Simulation summary

BN (F-43m), complex of magnesium on the boron site and magnesium on the boron site (MgB–MgB), charge -1, spin 1/2, about C2v symmetry, nucleus: Mg with 4 N at 1.82 to 1.86 Å, part of the defect, 1.86 Å from the atom with the most spin, mean of 2 alike | HSE06 hybrid DFT (remark: the isotropic part lacks core polarization) | ²⁵Mg principal hyperfine coupling constant of smallest magnitude 1.68 MHz | ²⁵Mg HFC principal component Aii (middle in magnitude) 7.93 MHz | principal value of A(²⁵Mg) with the greatest magnitude 8.06 MHz